{"formula": "ZnAu2Sb", "sg": "C2/m", "xc": "DFT-r2SCAN", "energy of formation [eV per atom]": -0.04}
{"formula": "AgLuOTe", "sg": "P4/nmm", "xc": "DFT-r2SCAN", "nearest neighbours (Lu–O) [Å]": 2.23, "nearest neighbours (Ag–Ag) [Å]": 2.81, "nearest neighbours (Ag–Te) [Å]": 2.92}
{"formula": "GaSc3B4", "sg": "Pmmm", "xc": "DFT-r2SCAN", "unscreened plasma energy of free electrons [eV]": 4.03, "least unscreened plasma energy over polarisations [eV]": 3.39, "lowest plasmon [eV]": 18.64, "sunlight absorbed by an opaque piece [%]": 50, "daylight through a 10 nm film [%]": 36, "width of hyperbolic range [eV]": 0.00}
{"formula": "V3NpCs2F12", "sg": "C2/m", "xc": "r2SCAN+U", "plasma frequency [eV]": 0.55, "rms Fermi velocity [×10⁵ m/s]": 0.67, "resistivity times mean free path [×10⁻¹⁶ Ω m²]": 119, "lowest plasma frequency [eV]": 0.17, "highest plasma frequency [eV]": 0.78, "resistivity times mean free path along best axis [×10⁻¹⁶ Ω m²]": 62.3}
{"formula": "CrSr2O3Cl", "sg": "P4/nmm", "xc": "DFT-HSE06", "sizes of the largest moments within atomic spheres (Cr) [μB]": 2.32}
{"formula": "ZrMnBa2Te5", "sg": "Cmc21", "xc": "r2SCAN+rVV10", "bulk modulus [GPa]": 33}
{"formula": "C26H20B2Br2N4O4", "sg": "P-1", "xc": "r2SCAN+SOC", "valence spin splitting [meV]": 0.00, "valence spin splitting coefficient α [eV Å]": 0.00, "conduction spin splitting [meV]": 0.00, "conduction spin splitting coefficient α [eV Å]": 0.00}
{"formula": "PtPd6Mg", "sg": "P4/mmm", "xc": "DFT-r2SCAN", "reflectance (450 nm) [%]": 61, "reflectance (550 nm) [%]": 65, "reflectance (633 nm) [%]": 69, "reflectance (650 nm) [%]": 70}
{"formula": "Sn2Ga3PtCa3", "sg": "P-62m", "xc": "DFT-r2SCAN", "states at the Fermi level [per eV per atom]": 0.25}
{"formula": "Ga2Sc", "sg": "Cmmm", "xc": "DFT-r2SCAN", "plasma frequency [eV]": 4.84, "rms Fermi velocity [×10⁵ m/s]": 6.30, "resistivity times mean free path [×10⁻¹⁶ Ω m²]": 14.3, "lowest plasma frequency [eV]": 4.34, "highest plasma frequency [eV]": 5.65, "resistivity times mean free path along best axis [×10⁻¹⁶ Ω m²]": 10.9}
{"formula": "Sr2RaF6", "sg": "I4/mmm", "xc": "DFT-r2SCAN", "energy above hull [meV/atom]": 28, "cohesive energy [eV/atom]": 5.30, "density [g/cm³]": 5.31, "formation energy with spin-orbit coupling [eV/atom]": -4.156}
{"formula": "Tl3Mo10O30", "sg": "C2/m", "xc": "r2SCAN+U", "states at the Fermi level [per eV per atom]": 0.013}